Simulation summary

Ta2V3Ir (space group P63/mmc) by r2SCAN meta-GGA => V–V nearest-neighbor distance 2.41 Å, nearest-neighbour bond length d(V–Ir) 2.57 Å, nearest-neighbour bond length d(Ta–Ir) 2.92 Å
PdC4N2H6Br2 (space group P21/c) by r²SCAN+rVV10 => nearest-neighbour bond length d(C–H) 1.09 Å, nearest-neighbour bond length d(C–N) 1.15 Å, nearest-neighbour bond length d(Pd–N) 1.95 Å, nearest-neighbour bond length d(Pd–Br) 2.44 Å
trigonal Bi2Ge2Te5 by r²SCAN+rVV10 => nearest-neighbour bond length d(Ge–Te) 2.98 Å, nearest-neighbour bond length d(Bi–Te) 3.04 Å
FePt2Zn (space group P4/mmm) by r2SCAN meta-GGA => nearest-neighbour bond length d(Fe–Pt) 2.67 Å, nearest-neighbour bond length d(Pt–Zn) 2.67 Å
Li6Pt2O7 (space group P-1) by r2SCAN meta-GGA => nearest-neighbour bond length d(Li–O) 1.91 Å, nearest-neighbour bond length d(Pt–O) 2.00 Å
SrCa3(CO3)4 (space group R32) by r2SCAN meta-GGA => nearest-neighbour bond length d(C–O) 1.28 Å, nearest-neighbour bond length d(Ca–O) 2.31 Å, nearest-neighbour bond length d(Sr–O) 2.56 Å
AgCuZrSe3 (space group P21/m) by r2SCAN meta-GGA => nearest-neighbour bond length d(Cu–Se) 2.38 Å, nearest-neighbour bond length d(Zr–Se) 2.63 Å, nearest-neighbour bond length d(Ag–Se) 2.77 Å
MgCoZn2 (space group I4/mmm) by r2SCAN meta-GGA => nearest-neighbour bond length d(Mg–Co) 2.63 Å, Zn–Zn nearest-neighbor distance 2.63 Å
Ta6MoCr (space group I4/mmm) by r2SCAN meta-GGA => nearest-neighbour bond length d(Ta–Cr) 2.75 Å, nearest-neighbour bond length d(Ta–Mo) 2.75 Å, Ta–Ta nearest-neighbor distance 2.85 Å
Ba8SrMg2 (space group C2/m) by r2SCAN meta-GGA => nearest-neighbour bond length d(Ba–Mg) 3.66 Å, nearest-neighbour bond length d(Ba–Sr) 4.15 Å
Sr2GeSb2 (space group P21/c) by r²SCAN+rVV10 => Ge–Ge nearest-neighbor distance 2.45 Å, nearest-neighbour bond length d(Ge–Sb) 2.60 Å, nearest-neighbour bond length d(Sr–Ge) 3.30 Å, nearest-neighbour bond length d(Sr–Sb) 3.31 Å
Sr2MgIr4Ge3 (space group P-4m2) by r2SCAN meta-GGA => nearest-neighbour bond length d(Ir–Ge) 2.49 Å, nearest-neighbour bond length d(Mg–Ir) 2.58 Å, nearest-neighbour bond length d(Sr–Ir) 3.23 Å
LaCu3 (space group R-3m) by r2SCAN meta-GGA => Cu–Cu nearest-neighbor distance 2.47 Å, nearest-neighbour bond length d(La–Cu) 2.90 Å
Pt3Cu12Au (space group P4/mmm) by r2SCAN meta-GGA => Cu–Cu nearest-neighbor distance 2.60 Å, nearest-neighbour bond length d(Pt–Cu) 2.60 Å, nearest-neighbour bond length d(Cu–Au) 2.61 Å
Pd3PtAl3Si (space group R3) by r2SCAN meta-GGA => nearest-neighbour bond length d(Pt–Si) 2.48 Å, nearest-neighbour bond length d(Pd–Si) 2.51 Å, nearest-neighbour bond length d(Pd–Al) 2.59 Å
Rb3Ce2YS6 (space group C2/m) by r²SCAN+rVV10 => nearest-neighbour bond length d(Y–S) 2.78 Å, nearest-neighbour bond length d(Ce–S) 2.87 Å, nearest-neighbour bond length d(Rb–S) 3.31 Å